First-principles data

rev-vdW-DF2 gives the CH3CH(CH3)NC(CH3)N* → CH3CH(CH3)NCCH3* + N* step on the (101) face of Al/Cu-terminated θ-CuAl2 (remark: the surface itself rearranges) a C-N distance in the transition state (breaking bond) of 1.96 Å, a magnitude of the transition state's imaginary frequency (rigid slab) of 350 cm-1, a net Bader charge on the adsorbate in the transition state of -2.70 e and a zero-point correction to the forward barrier of -0.07 eV.
rev-vdW-DF2 predicts that the reaction CN* → C* + N* on Al/Cu-terminated η2-CuAl(001) (axes b < c < a) has a C-N distance in the transition state (breaking bond) of 2.11 Å, a magnitude of the transition state's imaginary frequency (rigid slab) of 354 cm-1, a net Bader charge on the adsorbate in the transition state of -3.22 e and a zero-point correction to the forward barrier of -0.06 eV.